Simulation summary

According to HISS, N replacing O near the amorphous SiO₂/amorphous InGaZnO₄ interface (structural model 2) (distance from interface 1 into the amorphous InGaZnO₄: 3.5 Å) (remark: one site in one model; the glass itself may hold the carrier; includes a wider rearrangement of the stack; an unsure charge correction; the same calculation in HSE06 missed its lab check) has a (+5/-1) charge transition level above the a-InGaZnO₄ VBM of 2.73 eV.